DFT results

Q: What does PET-MAD-S 1.6 (machine-learned potential) give for Ti2MoC2Si (No. 187)?
A: The Voigt–Reuss–Hill shear modulus is 113.4 GPa, the aggregate Young's modulus Y (VRH) is 283.3 GPa, the elastic modulus C11 is 318.1 GPa, the elastic modulus C12 is 116.2 GPa, the elastic modulus C13 is 134.9 GPa and the elastic modulus C33 is 286.4 GPa.

Q: What does PET-OMAD-S (machine-learned potential) give for Zn4SeTe3 (No. 38)?
A: The Voigt–Reuss–Hill shear modulus is 23.41 GPa, the aggregate Young's modulus Y (VRH) is 60.96 GPa, the Poisson's ratio (Hill) is 0.302, the polycrystalline longitudinal sound velocity is 3.823 km/s, the transverse acoustic velocity vT in polycrystalline form is 2.035 km/s and the Debye temperature from elastic wave velocities is 226.9 K.

Task: estimate the HSE06 result for Sc2RuFe (No. 123) (remark: doubtful).
Answer: Voigt–Reuss–Hill shear modulus 63.37 GPa, aggregate Young's modulus Y (VRH) 159.9 GPa, elastic modulus C11 214.3 GPa, elastic modulus C12 76.08 GPa, elastic modulus C13 63.74 GPa and elastic modulus C33 178.3 GPa

Task: estimate the PBEsol result for HgMn3STe3 (C2).
Answer: Voigt–Reuss–Hill shear modulus 11.15 GPa, aggregate Young's modulus Y (VRH) 30.73 GPa, maximum spin magnetic moment on a single atom 4.080 Bohr magnetons, Poisson's ratio (Hill) 0.378, polycrystalline longitudinal sound velocity 3.107 km/s and transverse acoustic velocity vT in polycrystalline form 1.377 km/s

Task: estimate the PBEsol result for CuGaSTe (No. 24).
Answer: Voigt–Reuss–Hill shear modulus 29.45 GPa, aggregate Young's modulus Y (VRH) 77.19 GPa, Poisson's ratio (Hill) 0.311, polycrystalline longitudinal sound velocity 4.435 km/s and transverse acoustic velocity vT in polycrystalline form 2.324 km/s

Q: What does MACE-MPA-0+D3(BJ) (machine-learned potential) give for TiSnPt2S7Te (Cm)?
A: The Voigt–Reuss–Hill shear modulus is 21.95 GPa, the aggregate Young's modulus Y (VRH) is 58.08 GPa, the highest Γ-point phonon frequency of the simulation cell is 346.5 cm⁻¹, the enthalpy of mixing ΔH_mix from the Cm end members Sn2Pt2S7Te and Ti2Pt2S7Te is 14.47 meV atom⁻¹, the Poisson's ratio (Hill) is 0.323 and the polycrystalline longitudinal sound velocity is 3.730 km/s.

Q: What does PET-MAD-S 1.6 (machine-learned potential) give for CaInSeS (No. 160)?
A: The Voigt–Reuss–Hill shear modulus is 27.28 GPa, the aggregate Young's modulus Y (VRH) is 68.88 GPa, the elastic modulus C11 is 76.32 GPa, the elastic modulus C12 is 26.95 GPa, the elastic modulus C13 is 36.21 GPa and the elastic modulus C33 is 86.50 GPa.

Task: estimate the PET-OMat-S (machine-learned potential) result for Hf4IrAu (No. 123).
Answer: Voigt–Reuss–Hill shear modulus 58.88 GPa, aggregate Young's modulus Y (VRH) 155.8 GPa, elastic modulus C11 216.4 GPa, elastic modulus C12 113.1 GPa, elastic modulus C13 120.3 GPa and elastic modulus C33 182.9 GPa